Simulation summary

compound & method & remark & Schottky barrier Φ$_{n}$ [eV] & Schottky barrier Φ$_{p}$ [eV] \\
\hline
HfRh on Si(110) & r2SCAN with HSE06 band edges & this method failed its lab check & 0.49 & 0.63 \\